Simulation summary

HfTiPt2Se8 (C2) | HSE06+D3(BJ) | calculated widest gap near the Fermi level 1.047 eV | calculated gap between filled and empty levels 1.047 eV
Fr2LiInCl6 (Fm-3m), neutral missing chlorine atom, simulation box of 30 atoms | HISS | calculated widest gap near the Fermi level 2.454 eV | calculated gap between filled and empty levels 1.466 eV | net spin moment of the cell 1 μB | largest spin moment on one atom 0.318 μB
MgSeO3 (Pnma), P substituting for O (site 2 of 2), 1 in 24 | PBEsol | calculated widest gap near the Fermi level 1.833 eV | calculated gap between filled and empty levels 0.565 eV
Sr3Ca3As4P2 (P-62m) | r2SCAN | calculated widest gap near the Fermi level 0.418 eV | calculated gap between filled and empty levels 0.418 eV